Simulation summary

HSE06//r2SCAN+rVV10 run on initially bare anatase TiO₂(101) surface at an adsorbed HBr coverage of 0.9 nm⁻², reaction HBr(g) → HBr(surface, split or whole), surface area of 1.16 nm² per cell (remark: not checked against measurements) finished: mean ΔE_rxn from zero up to this coverage = -0.84 eV
rev-vdW-DF2 run on the reaction Ta((CH3)3CN)(N(CH3)2)3(NH3)* → Ta((CH3)3CN)(N(CH3)2)3(NH2)* + H* on N-terminated ε-TaN(10-11) (remark: this method missed its lab check; further bonds break past the saddle) finished: ETS − EIS, with the adsorbed reactant as initial state = 0.40 eV
transition-state theory on optB88-vdW//r2SCAN+rVV10 run on pristine TiN(100), Si2Cl6 adsorbed, A = 1.16 nm² per cell (remark: not checked against measurements; the adsorbed molecule has a nearly broken bond) finished: Arrhenius activation energy of molecular desorption at 250 °C = 3.00 eV, log10 k_des (k_des in s⁻¹) for desorption of the intact molecule at 150 °C = -18.1, log10 k_des (k_des in s⁻¹) for desorption of the intact molecule at 250 °C = -11.2, log10 k_des (k_des in s⁻¹) for desorption of the intact molecule at 350 °C = -6.6, log10 k_des (k_des in s⁻¹) for desorption of the intact molecule at 450 °C = -3.2
r2SCAN + T-matrix and Boltzmann transport run on 2H-aluminium nitride, vacant Al lattice site, q = -3, defect density 1×10²⁰ cm⁻³, without phonon-carrier scattering, orientational average (remark: this method missed its lab check on dopants that give free carriers; the defect's scattering is probably a little low; a lower structure may have been missed; this charge state may not be the stable one) finished: relative decrease in lattice thermal conductivity κL at room temperature = 60 %, defect-induced thermal resistivity at room temperature = 4.3 m K/kW
scalar-relativistic r2SCAN run on La–Pt pair (neutral atoms, isolated), lowest-lying state found, classical elastic scattering, repulsive part of the interaction, Pt initially at rest, vs. La lab kinetic energy (remark: not checked against measurements) finished: nuclear stopping cross-section εn at an incident energy of 171 eV = 454 eV Å², nuclear stopping cross-section εn at an incident energy of 514 eV = 937 eV Å², nuclear stopping cross-section εn at an incident energy of 1712 eV = 1880 eV Å², nuclear stopping cross-section εn at an incident energy of 5136 eV = 3190 eV Å²
harmonic transition-state theory on rev-vdW-DF2 run on MoCl₄* → MoCl₃* + Cl* on the Si-terminated Mo₃Si(110) surface (remark: this method missed its lab check on barriers; it probably has a faster way to split) finished: decadic logarithm of the forward rate coefficient in s⁻¹ at 200 °C = 11.7, decadic logarithm of the forward rate coefficient in s⁻¹ at 300 °C = 11.9, decadic logarithm of the forward rate coefficient in s⁻¹ at 400 °C = 12.1, log10 of the reverse reaction rate per site in s⁻¹ at unit coverages and 300 °C = 7.2, log10 of the probability of reaction per surface impingement from the gas at 300 °C = 0.0
RPBE run on interfacial Ag at coincident Cu(111)/Ti(0001), 1 solute per 0.66 nm², 4:3 surface unit cell match, twist angle 30°, Ti strain -0.6% and -0.6% (remark: not checked against measurements; an idealized interface, with no sites tried inside the Ti) finished: E_seg at the most favorable segregation site, relative to a substitutional site in bulk Cu (negative if bound) = -0.10 eV
RPBE-D3//r2SCAN+rVV10 run on Si₂H₆ on amorphous SiO₂ with 4.1 Si-CH₃ groups/nm², 0.69 intact molecules per nm² (remark: not checked against measurements; one small patch, and a learned potential made the glass) finished: adsorption energy, negative when adsorption is favourable = -0.43 eV
RPBE run on Σ35 (513)[11-2] symmetric tilt grain boundary in CsCl-type RuAl (remark: not checked against measurements) finished: W_sep = 3.09 J m-2
PBE0-D3(BJ) run on gaseous MoCl4(NCMe)2, NCMe: acetonitrile finished: E(BS singlet) − E(triplet) = 30.2 kJ mol⁻¹
r2SCAN + harmonic transition-state theory run on missing O atom near the interface of noncrystalline SiO₂ with the β-Ga₂O₃(010) surface, 0.8 Å into the β-Ga2O3 from interface 1, total charge +1, reaction: H in the O vacancy → the vacancy + H on a nearby anion (remark: one path at one site in one model; an end point may not be fully relaxed; only H's modes are counted; no tunnelling; not checked against measurements) finished: hydrogen/deuterium rate ratio of the forward reaction at 125 °C = 1.8, hydrogen/deuterium rate ratio of the forward reaction at 400 °C = 1.6
ωB97M-V//r2SCAN+rVV10 run on atomic Cl adsorbed on fluorinated monoclinic HfO2(-111), with 18.3 F per nm², 0.76/nm² coverage (remark: not checked against measurements; the surface is metastable, as it has a lower form; a bond of the surface opens) finished: adsorption energy, negative when adsorption is favourable = -0.26 eV, E_ads (vs. ½ Cl₂) = 1.00 eV
r2SCAN run on zinc-blende Ge₀.₅Si₀.₅ [No. 216], Ga_Si center finished: Bader charge on Ga for defect charge state q = -1 = 0.35 e
r2SCAN run on beta-Si3N4 [P63/m], interstitial H, in the lowest form on its migration path (remark: not checked against measurements) finished: lowest principal value of the force dipole tensor at defect charge q = +1, Fermi level at the top of the valence band (positive when it dilates the crystal) = 1.5 eV, intermediate principal component of the defect elastic dipole in charge state +1, Fermi energy at the valence-band maximum, positive for a defect that expands the host = 4.0 eV, largest principal value of the elastic dipole tensor in charge state +1 with the Fermi level at the VBM (positive for lattice expansion) = 4.0 eV
PBEsol run on wurtzite AlN alloyed with Zn and Zr at 4.17% and 4.17% of the cation sites, respectively, no applied stress, one SQS realization with cell contents Al₄₄Zn₂Zr₂N₄₈ finished: open-circuit longitudinal sound velocity along the c axis = 10.04 km/s
HSE06 run on diamond cubic Si [Fd-3m], Pt on Si's site next to interstitial Na, net spin 1 μB at charge +2 and 0 μB at charge +1 (remark: the spin is unsure; the pair isn't bound at some charges; one charge would lose its carrier to a band; such energies were too low in their lab check) finished: classical (Franck-Condon) emission energy for radiative electron capture at charge +2 = 0.99 eV, optical ionization energy (vertical) for hole detrapping from charge +2 = 0.15 eV